DFT results

PBEsol predicts that Ge<sub>7</sub>C (#156) has a lattice parameter along the a axis of 3.833 Å, a length of lattice vector c of 25.34 Å, a ρ<sub>calc</sub> of 5.361 g/cc, an average nearest-neighbor distance of 2.284 Å, a distance from carbon to the closest atom in its first coordination shell of 1.991 Å and a distance from carbon to the furthest atom in its first coordination sphere of 2.016 Å.

PET-OMat-S (machine-learned potential) gives Mo3Ru3Al5 (Cm) (+1.2% biaxial strain in the (001) plane) a strain energy per atom of 2.558 meV/atom and a mean in-plane stress σ<sub>∥</sub> (positive = tensile) of 2.297 GPa.

PBEsol predicts that rock-salt PbSe (Fm-3m) (+1.6% biaxial strain in the (110) plane, other dimensions held) has an average nearest-neighbor distance of 3.074 Å, a distance from selenium to the closest atom in its first coordination shell of 3.074 Å and a distance from selenium to the furthest atom in its first coordination sphere of 3.098 Å.

PBE gives ScMnNi<sub>4</sub>In<sub>2</sub> (#166) a magnetization M of 0.5 Bohr magnetons per atom.

r2SCAN gives CoRu (Cmmm) (at 6 GPa) a magnetization M of 1.5 Bohr magnetons per atom.

LDA gives MgZn<sub>3</sub>O<sub>4</sub> (#8) (pressurized to 2.5 GPa) an atomic volume of 11 Å³ per atom.

PBE0@PBE gives GaAlSb2 (P3m1) a calculated smallest direct gap of 1.405 eV.

PBE+D3(BJ) predicts that TiZrS<sub>4</sub> (#187) (remark: doubtful) has a density of states within about 0.2 eV of the Fermi energy of 0.299 states/eV per atom.

PBE gives TiSi (#65) (biaxially strained by +0.5% in the (010) plane) (remark: without LO-TO splitting) a highest optical phonon frequency at Γ of 347 cm^-1.

PET-OMat-S (machine-learned potential) gives Al<sub>2</sub>GaN<sub>3</sub> (#139) a C<sub>44</sub> of 241.7 GPa, a Poisson's ratio ν<sub>H</sub> in the Hill approximation of 0.223, an isotropic aggregate V<sub>P</sub> of 9.612 km s⁻¹, a transverse elastic wave velocity in the polycrystal of 5.741 km s⁻¹ and a Debye temperature Θ<sub>D</sub> from the average sound velocity of 914.2 K.

rev-vdW-DF2 gives Mo<sub>3</sub>SnS<sub>8</sub> (#187) (biaxially strained by +1% in the (0001) plane) a density of states within about 0.4 eV of the Fermi energy of 0.085 states/eV per atom, a strain energy per atom of 2.503 meV/atom and a mean in-plane stress σ<sub>∥</sub> (positive = tensile) of 2.348 GPa.

SevenNet-0 (machine-learned potential) gives RuCoNi2Al4 (R-3m) (remark: without LO-TO splitting) a highest optical phonon frequency at Γ of 284 cm^-1.